First-principles data

iridium(111) (Fm-3m) deposited on BaO2H2(10-1) (P21/c)
functional: r²SCAN+rVV10
remark: this method failed a lab check: work of separation
ideal work of separation: 0.968 J/m^2

tantalum hemicarbide (10-10) (P-3m1) deposited on diniobium carbide (100) (Pnma)
functional: r²SCAN+rVV10
ideal work of separation: 7.81 J/m^2
shortest interfacial contact distance: 2.19 angstrom
Φ(film) − Φ(substrate): 0.364 eV